Simulation summary

trigonal rubidium gold sulfide RbAu$_{3}$S$_{2}$ (P$\bar{3}$m1) by r2SCAN+rVV10 → distance to the convex hull 0.0 meV per atom, cohesive energy E$_{c}$ 3.54 eV/atom, density 7.77 g/cc, ΔH$_{f}$ (incl. SOC) -0.454 eV/atom
orthorhombic Ba-Pt-Ag compound Ba$_{3}$Pt$_{2}$Ag$_{3}$ (Cmcm) by r²SCAN → optical absorption per unit volume of a small spherical particle in water between 400 and 700 nm 21 μm²/μm³, optical absorption per unit volume of a small spherical particle in water between 700 and 1350 nm 8.5 μm²/μm³
TiMnB4 (P6/mmm) by r²SCAN → average Bader volume of Ti 8.2 Å³, average Bader volume of Mn 8.6 Å³, average Bader volume of B 8.1 Å³
monoclinic Ti-Co-In compound Ti$_{2}$CoIn (C2/m) by r²SCAN → V/N 16.7 Å³ per atom
monoclinic calcium lanthanum carbide CaLaC$_{4}$ (C2/m) by r²SCAN → unscreened intraband plasma energy 3.93 eV, lowest principal unscreened plasma frequency 3.06 eV, ħω of the lowest plasmon 2.19 eV, energy width of the transparent range above the plasmon 0.46 eV, LSPR quality factor −ε′/ε″ (λ = 633 nm) 1.4, percentage of solar radiation absorbed by an opaque slab 47 %
monoclinic Ni-Pt-Bi compound NiPtBi$_{4}$ (P2/m) by r2SCAN+rVV10 → 6p orbital population per Bi atom (occupied states) 3.1, centre of gravity of the occupied Bi 6p states with respect to the Fermi energy -2.91 eV
rhombohedral Ba-La-Mg compound BaLaMg$_{17}$ (R3m) by r²SCAN → shortest Mg–Mg bond length 3.00 Å, d$_{NN}$(La–Mg) 3.58 Å, d$_{NN}$(Ba–Mg) 3.72 Å
triclinic nickel palladium silicide Ni$_{7}$PdSi$_{8}$ (P$\bar{1}$) by r²SCAN → elastic constant C$_{11}$ 318 GPa, elastic constant C$_{12}$ 51.6 GPa, elastic constant C$_{13}$ 158 GPa, elastic constant C$_{22}$ 324 GPa, elastic constant C$_{23}$ 163 GPa, elastic constant C$_{33}$ 225 GPa